tetragonal In6P2As3Sb in P-4m2, tetragonal, neutral In_As (site 2 of 2), 24-atom supercell | LDA (remark: doubtful) | total spin magnetic moment of the cell: 0.000 Bohr magnetons
tetragonal Pt5Au in P4/mmm, tetragonal, Ni_Pt (site 3 of 3), 20% Ni substitution | r2SCAN (remark: doubtful) | total spin magnetic moment of the cell: 2.271 Bohr magnetons